{"formula": "Be2SSe", "sg": "P-4m2", "case": "+2% biaxial strain in the (100) plane", "xc": "HSE06", "calculated direct gap Eg,dir [eV]": 3.624}
{"formula": "CdSnAsSb", "sg": "R3m", "xc": "rSCAN", "formation energy per atom [eV atom⁻¹]": -0.12}
{"formula": "ScAlN2", "sg": "P3m1", "case": "-2.25% uniaxial strain along [11-20]", "xc": "GW (G0W0@r²SCAN)", "calculated Eg [eV]": 4.46}
{"formula": "BaLa2O2", "sg": "I4/mmm", "xc": "HISS", "remark": "without LO-TO splitting", "maximum zone-center phonon frequency (no LO-TO splitting) [cm^-1]": 388}